## Ce2 Rb3 Se6 Tl1 in C2/m
r²SCAN+rVV10 results
formation enthalpy: -1.59 eV per atom

## F4 Li1 Ni1 in C2/m
r²SCAN+U results
maximum integrated spin magnetization within an atomic sphere: 0.94 Bohr magnetons

## Al5 Mn1 Pt6 in C2/m
r2SCAN results
orbital-resolved DOS at EF for Mn 3d (eV⁻¹ per Mn atom): 0.30
orbital-resolved DOS at EF for Pt 5d (eV⁻¹ per Pt atom): 0.20
orbital-resolved DOS at EF for Al 3p (eV⁻¹ per Al atom): 0.21

## La3 Te6 Y1 in P21/c
r²SCAN+rVV10 results
average electron effective mass: 1.20 m_0

## Na2 O6 Os1 Rb2 in C2/m
r2SCAN results
energy above hull (E_hull): 32 meV/atom
crystal binding energy relative to isolated atoms: 4.13 eV per atom
crystal density: 4.67 g/cc
formation energy with SOC: -1.513 eV per atom

## ScZr4In5 in P4/mmm
r2SCAN results
d ln M/d ln V: 0.93
bulk modulus (K): 93.1 GPa

## Ge2 Mg1 O8 Sr3 in C2/c
r2SCAN results
me* at 25° from a: 0.41 m_0
electron m* (∥ b): 0.42 m_0
me* (9° from [101]): 0.43 m_0

## LaInGe in P3m1
r2SCAN results
interband ε2 averaged over 800–2500 nm: 26

## ordered Cs1.5Na0.5ZnF4 in P-3m1
r²SCAN shifted to the HSE06 gap results
n∞: 1.47
ε∞: 2.15
real refractive index (589 nm): 1.48
long-wavelength Δn: 0.012
589 nm birefringence: 0.012
Abbe number (νd): 84

## H2 In1 O14 Rb3 Si5 in Cc
r2SCAN results
hole effective mass at 6° from the normal to the ab plane: 11 m_0
hole effective mass at 6° from the a axis: 33 m_0
b-axis hole effective mass: 37 m_0

## TlU(AsO4)2 in P-3m1
r²SCAN+U results
ab-plane effective electron mass: 1.7 m_0

## Bi2 Mn1 O8 Ru1 in Cmmm
r²SCAN+U results
remark: metallic, and in good metals electrons carry most of the heat
bulk/shear modulus ratio: 2.18
longitudinal elastic wave velocity (vl): 5.74 km/s
shear sound velocity: 3.06 km/s
Debye velocity: 3.42 km/s
θ_Debye: 439 K
minimal lattice thermal conductivity (k_min): 1.2 W/m-K